DFT results

Task: estimate the rVV10 result for intermetallic TiNbMo [P3m1, #156].
Answer: density of states within about 0.2 eV of the Fermi level 1.238 states/eV per atom and mean Fermi velocity 3.150 10⁵ m/s

Task: estimate the MS-B86bl result for the (101̄0) surface of palladium gold antimonide (PdAuSb₂) [P3̄m1, #164] (3.7 Å slab).
Answer: density of states within about 0.2 eV of the Fermi level 0.225 states/eV per atom

Task: estimate the DFT (PBEsol) result for intermetallic Ta₂Mn [I4/mmm, #139].
Answer: density of states within about 0.2 eV of the Fermi level 0.393 states/eV per atom, mean Fermi velocity 6.192 10⁵ m/s, shear modulus (Hill average) 100.7 GPa, Young's modulus (Hill average) 265.2 GPa, elastic constant C11 421.8 GPa and elastic constant C12 136.9 GPa

Q: What does SG4 give for a (110)-oriented intermetallic ZnSnBi₂ surface [I4̄2d, #122] (9.1 Å slab)?
A: The density of states within about 0.2 eV of the Fermi level is 0.108 states/eV per atom.

Task: estimate the HSEsol result for a (100)-oriented intermetallic MgIr₈ surface [I4/mmm, #139] (8.2 Å slab).
Answer: density of states within about 0.2 eV of the Fermi level 0.823 states/eV per atom

Task: estimate the DFT (PBEsol) result for intermetallic LaAu₄AgGa₂ [R3̄m, #166].
Answer: density of states within about 0.2 eV of the Fermi level 0.348 states/eV per atom, shear modulus (Hill average) 25.56 GPa, Young's modulus (Hill average) 70.92 GPa, elastic constant C11 163.0 GPa, elastic constant C12 94.81 GPa and elastic constant C13 81.32 GPa

Q: What does r2SCAN+rVV10 give for the (010) surface of vanadium cobalt germanide (VCoGe) [Pnma, #62] (5.5 Å slab) (remark: doubtful)?
A: The density of states within about 0.2 eV of the Fermi level is 0.626 states/eV per atom, the spin polarisation near the Fermi level is -5.47 % and the largest spin moment on one atom is 1.715 μB.

Task: estimate the DFT (r2SCAN) result for the (001) surface of vanadium platinum boride (VPtB) [Cmcm, #63] (4.4 Å slab).
Answer: density of states within about 0.2 eV of the Fermi level 0.764 states/eV per atom

Task: estimate the HSE12s result for hafnium chromium nitride (Hf₂CrN₃) [Immm, #71].
Answer: density of states within about 0.2 eV of the Fermi level 0.198 states/eV per atom, spin polarisation near the Fermi level 6.02 % and largest spin moment on one atom 3.119 μB

Task: estimate the DFT (PBEsol) result for a (112̄0)-oriented Si₄CGe₃ surface [P3m1, #156] (5.5 Å slab) (remark: doubtful).
Answer: density of states within about 0.2 eV of the Fermi level 0.184 states/eV per atom

Task: estimate the HISS result for the (010) surface of Ag2Al [Cm] (7.3 Å film) (remark: doubtful).
Answer: density of states within about 0.2 eV of the Fermi level 0.235 states/eV per atom

Task: estimate the hybrid DFT (HSE06) result for a (110)-oriented intermetallic ZrNiBi surface [F4̄3m, #216] (4.4 Å slab).
Answer: density of states within about 0.2 eV of the Fermi level 1.199 states/eV per atom

Q: What does SOGGA give for a (110)-oriented intermetallic Pd₄Cu₅ surface [I4/mmm, #139] (11.3 Å slab)?
A: The density of states within about 0.2 eV of the Fermi level is 0.660 states/eV per atom.

Q: What does DFT (r2SCAN) give for ruthenium palladium silicide (Ru₄PdSi₅) [P4/mmm, #123]?
A: The density of states within about 0.2 eV of the Fermi level is 0.181 states/eV per atom.

Q: What does DFT-LDA give for the (100) surface of strontium rhodium germanide (SrRhGe₃) [I4mm, #107] (6.6 Å slab)?
A: The density of states within about 0.2 eV of the Fermi level is 0.518 states/eV per atom.

Task: estimate the DFT-LDA result for a (0001)-oriented intermetallic Zn₄Al surface [R3̄m, #166] (10.9 Å slab).
Answer: density of states within about 0.2 eV of the Fermi level 0.324 states/eV per atom

Task: estimate the HLE17 result for TaV2N [C2/m].
Answer: density of states within about 0.2 eV of the Fermi level 0.680 states/eV per atom and mean Fermi velocity 2.877 10⁵ m/s

Task: estimate the hybrid DFT (HSE06) result for a (110)-oriented intermetallic W₂MoCo₃ surface [Pmm2, #25] (4.3 Å slab).
Answer: density of states within about 0.2 eV of the Fermi level 0.456 states/eV per atom

Q: What does MS-PBEl give for Y₄CTe₂ [C2/m, #12] (remark: doubtful: the average over energy may be far from the value at the Fermi level itself, and can even change the other way)?
A: The density of states within about 0.2 eV of the Fermi level is 0.576 states/eV per atom.

Task: estimate the BEEF-vdW result for a (110)-oriented intermetallic Ca₅ZnIn₄ surface [P4/mmm, #123] (10.7 Å slab) (remark: doubtful: the cells may differ in a second way, such as a distortion that only some of them made, so their differences needn't come from the stated change).
Answer: density of states within about 0.2 eV of the Fermi level 0.590 states/eV per atom

Task: estimate the DFT (r2SCAN) result for the (010) surface of VS [Pnma] (9.5 Å film).
Answer: density of states within about 0.2 eV of the Fermi level 0.847 states/eV per atom

Q: What does hybrid DFT (HSE06) give for the (100) surface of lanthanum nickel silver silicide (LaNiAgSi₂) [P4/nmm, #129] (4.2 Å slab) (remark: doubtful)?
A: The density of states within about 0.2 eV of the Fermi level is 0.341 states/eV per atom.

Q: What does DFT (r2SCAN) give for the (001) surface of Sc2Ti2CBi2 [I4/mmm] (7.4 Å film)?
A: The density of states within about 0.2 eV of the Fermi level is 0.730 states/eV per atom.

Task: estimate the MS-B86bl result for the (112̄0) surface of manganese platinum germanide (MnPtGe) [P6̄m2, #187] (4.2 Å slab).
Answer: density of states within about 0.2 eV of the Fermi level 0.540 states/eV per atom, spin polarisation near the Fermi level -26.76 % and largest spin moment on one atom 3.994 μB

Q: What does DFT (r2SCAN) give for the (11-20) surface of HfTiN [P3m1] (9.3 Å film)?
A: The density of states within about 0.2 eV of the Fermi level is 0.703 states/eV per atom.

Q: What does DFT (PBEsol) give for the (100) surface of DyCo2Si2 [I4/mmm] (3.8 Å film)?
A: The density of states within about 0.2 eV of the Fermi level is 2.137 states/eV per atom, the spin polarisation near the Fermi level is -59.47 % and the largest spin moment on one atom is 4.615 μB.

Task: estimate the MGGAC result for a (110)-oriented intermetallic Ca₂YAg surface [P4mm, #99] (12.9 Å slab) (remark: doubtful).
Answer: density of states within about 0.2 eV of the Fermi level 0.933 states/eV per atom

Q: What does DFT (PBEsol) give for a (101̄0)-oriented intermetallic WPt₃ surface [P6₃/mmc, #194] (9.5 Å slab)?
A: The density of states within about 0.2 eV of the Fermi level is 0.742 states/eV per atom.

Task: estimate the HISS result for Nb5W2 [I4/mmm].
Answer: density of states within about 0.2 eV of the Fermi level 0.801 states/eV per atom

Task: estimate the DFT (PBEsol) result for the (10-10) surface of Ca6AuSb2 [P-62m] (21.3 Å film) (remark: doubtful: the k-mesh, or the interpolation on it, may be too coarse).
Answer: density of states within about 0.2 eV of the Fermi level 0.358 states/eV per atom

Q: What does BEEF-vdW give for intermetallic CoCu₃In₆ [P3m1, #156]?
A: The density of states within about 0.2 eV of the Fermi level is 0.337 states/eV per atom.

Q: What does DFT (PBEsol) give for a (100) film of intermetallic AuIn₈Bi₂ (~8 Å thick, indexed on the ordered crystal's axes, outermost In replaced by Ga)?
A: The density of states within about 0.2 eV of the Fermi level is 0.513 states/eV per atom.